First-principles data

| formula | space group | functional | density [g/cm³] | energy above competing phases [meV/atom] | cohesive energy [eV/atom] |
|---|---|---|---|---|---|
| Hg3SeS2 | C2 | r2SCAN meta-GGA | 7.85 | 3 | 1.88 |